First-principles data

In-Ga-Zn oxide (amorphous, 3:2:1 metal atomic ratio), O atom (bonded to 3 In and 1 Ga; 3.06 Å from the defect) at an O vacancy (charge 0; the missing O was bonded to 3 In and 1 Ga; nearest metals Ga at 1.4 Å, In at 1.8 Å, In at 2.3 Å, In at 2.9 Å and Ga at 3.7 Å); LAK on r2SCAN geometries (remark: such values missed their lab check; a learned potential made the glass; the structure isn't a minimum in HSE06); ¹⁷O quadrupole coupling constant (C_Q): 2.65 MHz
In-Ga-Zn oxide (amorphous, 1:1:2 metal atomic ratio), O atom (neighbours Zn at 1.90 Å (which has 4 O), Zn at 2.17 Å (5 O), In at 2.20 Å (4 O), In at 2.34 Å (6 O); 2.48 Å from the defect) at interstitial H (charge -1; as H on metal; nearest metals Zn at 1.8 Å, In at 1.9 Å, Zn at 2.9 Å, Ga at 3.0 Å and Zn at 3.2 Å); r2SCAN (remark: such values missed their lab check; a learned potential made the glass; usually not the lowest form at this charge); ¹⁷O quadrupole coupling constant (C_Q): 2.91 MHz; quadrupolar asymmetry: 0.22
amorphous InGaZnO4 (cooled at 270 K/ps), O atom (bonded to 1 In, 1 Ga and 1 Zn; 2.72 Å from the defect) at an O vacancy (charge +2; the missing O was bonded to 2 In and 2 Zn; nearest metals In at 2.4 Å, Zn at 2.4 Å, In at 2.4 Å, Zn at 2.5 Å and Zn at 3.2 Å); LAK on r2SCAN geometries (remark: such values missed their lab check; a learned potential made the glass); ¹⁷O quadrupole coupling constant (C_Q): 4.31 MHz
In-Ga-Zn oxide (amorphous, 3:1:1 metal atomic ratio), O atom (bonded to 4 In at 2.08 to 2.57 Å), non-defective cell, melt-quench realization 3; r2SCAN (remark: such values missed their lab check; a learned potential made the glass); ¹⁷O quadrupole coupling constant (C_Q): 2.75 MHz; quadrupolar asymmetry: 0.25
In-Ga-Zn oxide (amorphous, 5:1:6 metal atomic ratio), O atom (bonded to 2 In, 1 Ga and 1 Zn; 3.32 Å from the defect) at an O vacancy holding two H (charge +2; as one H on metal and a hydroxyl; the missing O was bonded to 3 In; nearest metals In at 2.0 Å, In at 2.3 Å, In at 2.6 Å, In at 2.9 Å and In at 3.3 Å); HSE06 on r2SCAN geometries (remark: such values missed their lab check; a learned potential made the glass); ¹⁷O quadrupole coupling constant (C_Q): 2.11 MHz
amorphous In2O3, O atom (bonded to 4 In; 3.98 Å from the defect) at an O vacancy (charge +2; the missing O was bonded to 4 In; nearest metals In at 2.2 Å, In at 2.4 Å, In at 2.4 Å, In at 2.7 Å and In at 4.0 Å); r2SCAN (remark: such values missed their lab check; a learned potential made the glass; the sign means little, as η is near 1); ¹⁷O quadrupole coupling constant (C_Q): -0.76 MHz; quadrupolar asymmetry: 0.91
non-crystalline In-Ga oxide of metal composition In:Ga = 1:5, O atom (bonded to 1 In and 2 Ga at 1.81 to 2.16 Å), non-defective cell, melt-quench realization 1; r2SCAN (remark: such values missed their lab check; a learned potential made the glass); ¹⁷O quadrupole coupling constant (C_Q): 6.30 MHz; quadrupolar asymmetry: 0.62
amorphous In-Ga-Zn oxide (In:Ga:Zn = 1:3:2), O atom (bonded to 1 In and 2 Zn at 1.90 to 2.06 Å), defect-free, quenched sample 7; LAK on r2SCAN geometries (remark: such values missed their lab check; a learned potential made the glass); ¹⁷O quadrupole coupling constant (C_Q): 4.34 MHz
In-Ga-Zn oxide (amorphous, 1:2:1 metal atomic ratio), O atom (bonded to 2 Ga and 1 Zn; 2.67 Å from the defect) at an O vacancy holding one H (charge +1; as H on metal; the missing O was bonded to 1 In, 2 Ga and 1 Zn; nearest metals Ga at 1.8 Å, In at 2.0 Å, Ga at 2.5 Å, Zn at 2.6 Å and Ga at 3.7 Å); r2SCAN (remark: such values missed their lab check; a learned potential made the glass); ¹⁷O quadrupole coupling constant (C_Q): 4.95 MHz; quadrupolar asymmetry: 0.40
In-Ga-Zn oxide (amorphous, 10:1:1 metal atomic ratio), O atom (neighbours Ga at 1.93 Å (which has 5 O), In at 2.16 Å (4 O), In at 2.17 Å (3 O), In at 2.36 Å (6 O); 2.34 Å from the defect) at an O vacancy holding one H (charge -1; as H on metal; the missing O was bonded to 3 In; nearest metals In at 2.1 Å, In at 2.2 Å, In at 2.3 Å, In at 2.6 Å and In at 3.6 Å); HSE06 on r2SCAN geometries (remark: such values missed their lab check; a learned potential made the glass; it may ionize in a larger cell; metals trap two of the electrons, and in HSE06 such forms are almost never as stable as charge +1); ¹⁷O quadrupole coupling constant (C_Q): -0.73 MHz; quadrupolar asymmetry: 0.34
In-Ga-Zn oxide (amorphous, 2:1:3 metal atomic ratio), O atom (bonded to 2 In and 1 Ga; 2.42 Å from the defect) at an O vacancy holding two H (charge +2; as one H on metal and a hydroxyl; the missing O was bonded to 1 In and 3 Zn; nearest metals Zn at 1.7 Å, Zn at 2.2 Å, Zn at 2.2 Å, In at 2.5 Å and Zn at 3.0 Å); HSE06 on r2SCAN geometries (remark: such values missed their lab check; a learned potential made the glass); ¹⁷O quadrupole coupling constant (C_Q): 5.14 MHz
amorphous Ga-Zn oxide (Ga:Zn = 5:1), O atom (bonded to 2 Ga and 1 Zn; 3.02 Å from the defect) at an O vacancy (charge 0; the missing O was bonded to 2 Ga and 2 Zn; nearest metals Ga at 1.5 Å, Ga at 1.7 Å, Zn at 2.5 Å, Zn at 2.6 Å and Ga at 3.3 Å); LAK on r2SCAN geometries (remark: such values missed their lab check; a learned potential made the glass); ¹⁷O quadrupole coupling constant (C_Q): 5.69 MHz